Crystal  Space group  Theory  Mixing enthalpy with respect to R3m InGa3BP5 and R3m InAl3BP5 [meV atom⁻¹]
AlB2Ga5In2P10  Cm, no. 8  DFT (PBEsol)  1.031